Calculated properties

## B4Sc3Se [R-3m, no. 166]
PBEsol results
calculated band gap: 0.00 eV

## Fe6GeSb4Ta5 [I-4, no. 82], double counting: fixed, bands: r2scan, kelvin: 600
r²SCAN+DMFT at 600 K with a fixed double counting results
resistivity's change with a tenth of the assumed scattering rate: 21 %
paramagnet's power factor at 600 K by DMFT: 0.1 μW/(cm K²)
paramagnet's electronic thermal conductivity at 600 K by DMFT: 0.1 W/(m K)

## Al3Au9Sm2 [C2/c, no. 15], (1 1 -2)-oriented surface
r2SCAN results
surface energy: 1.15 J/m²

## BeGeIn2N4 [I-4, no. 82]
r²SCAN+rVV10 results
volume: 11.9 Å³ per atom

## Ca4O20Si4Ti3Zr [P-1, no. 2]
PBE0, of the electrons alone, at long wavelengths results
refractive index: 1.904
birefringence: 0.149

## CaSb2Te4 [R-3m], temperature: 600, bands: hse06, carriers: holes, doping: 19
strained cells' levels (r²SCAN, without spin-orbit coupling) results
holes' deformation potential: 4.8 eV

## Ga4N6SrTh [Cm, no. 8], (1 0 0)-oriented surface
PBEsol results
remark: may be polar
surface energy: 1.29 J/m²

## Sr2Y4Cu2Fe2O13 [C2/c], (310) surface
r²SCAN+U results
surface energy: 1.18 J/m²

## MgCd3Te4 [P-43m]
a model fitted to full electron-phonon transport (PBEsol, on bands fitted to HSE06's, with spin-orbit coupling) results
best power factor with holes, as a mean over directions, by a model fitted to full matrix elements: 12 μW/(cm K²)

## Bi2CaF10Sr6 [Cmmm, no. 65], (9 1 1)-oriented surface
r2SCAN results
work function: 2.55 eV

## Ba3GeO [Pm-3m, no. 221], (2 2 1)-oriented surface
r²SCAN+rVV10 results
surface energy: 0.68 J/m²

## MnTe5 [Cmmm, no. 65]
r²SCAN+rVV10 results
volume: 30.6 Å³ per atom

## LiBi3S5 [C2/m]
r²SCAN+rVV10 results
shear modulus: 23 GPa
Young's modulus: 60 GPa

## CdGePb2Te4 [R-3m, no. 166], start: r²SCAN, carriers: holes
G₀W₀@r²SCAN, with spin-orbit coupling where it matters, averaged at 300 K, over all directions results
mean hole mass by G0W0: 0.36 mₑ

## SSbSc2 [Pnma, no. 62]
r2SCAN results
formation energy: -1.63 eV per atom

## BNb2 [P4_2/mnm, no. 136]
r2SCAN results
volume: 15.3 Å³ per atom

## As6H2Si5 [I-43m, no. 217]
r2SCAN results
net magnetic moment: 0.00 μB per atom

## KCdAs [Pbca]
r2SCAN results
formation energy: -0.48 eV per atom

## N8Sc3Zr5 [R-3m, no. 166]
LDA results
formation energy: -2.22 eV per atom

## LiS3Y2 [C2/m, no. 12]
r2SCAN results
bulk modulus: 70 GPa

## YTc4Si [Cmcm]
r²SCAN+rVV10 results
formation energy: -0.35 eV per atom

## AgScSe2 [R-3m, no. 166], temperature: 600, bands: hse06, doping: 21
Boltzmann transport with scattering in proportion to the density of states (r²SCAN's bands fitted to HSE06's, with spin-orbit coupling) results
Seebeck coefficient with 10²¹ electrons per cm³ at 600 K, with scattering in proportion to the density of states: -115 μV/K
Seebeck coefficient with 10²¹ holes per cm³ at 600 K, with scattering in proportion to the density of states: 24 μV/K

## FeO4Rh2 [I4_1/amd, no. 141]
r²SCAN+U results
volume: 11.3 Å³ per atom

## BrO2SbSr [Cmcm, no. 63]
r2SCAN results
volume: 20.1 Å³ per atom

## ordered Hg0.25Cd0.75Se [Pmn2_1, no. 31], temperature: 300
r²SCAN+rVV10 results
lattice thermal conductivity along c at 300 K by the Boltzmann equation in r2SCAN: 1.23 W/(m K)

## Be31O32Zn [P-43m, no. 215], temperature: 300
r2SCAN results
lattice thermal conductivity in its best direction at 300 K by the Boltzmann equation in r2SCAN: 97.55 W/(m K)
mean lattice thermal conductivity with one isotope of each element at 300 K by the Boltzmann equation in r2SCAN: 100.51 W/(m K)
share of the heat-carrying phonons' scattering that is by four-phonon collisions at 300 K by the Boltzmann equation in r2SCAN: 3.6 %
free path beyond which half of the heat is carried at 300 K by the Boltzmann equation in r2SCAN: 65.8 nm
lattice thermal conductivity along a at 300 K by the Boltzmann equation in r2SCAN: 97.55 W/(m K)
lattice thermal conductivity along b at 300 K by the Boltzmann equation in r2SCAN: 97.55 W/(m K)

## ordered K0.75Li0.25Si [Pnma, no. 62], temperature: 300
r2SCAN results
lattice thermal conductivity along c at 300 K by the Boltzmann equation in r2SCAN: 0.54 W/(m K)

## Cs2LiTaO4 [Pca21], gap: HSE06, wavelength: 470, thickness: 500
r²SCAN with independent particles and HSE06's gap, at 470 nm results
refractive index at 470 nm, if that lies below the direct gap: 1.81
birefringence at 470 nm, if that lies below the direct gap: 0.002

## Ag2As3FeMg2O12 [C2/c, no. 15]
r²SCAN+U results
net magnetic moment: 0.00 μB per atom

## RbNbO3 [P4mm]
r²SCAN+rVV10 results
formation energy: -2.77 eV per atom

## AsCuSeTe [Pnma, no. 62]
HSEsol results
calculated least direct gap: 1.06 eV
density: 6.01 g/cm³
energy above competing phases: 32 meV/atom

## Cs2Te [Pnma, no. 62]
r²SCAN+rVV10 results
bulk modulus: 9 GPa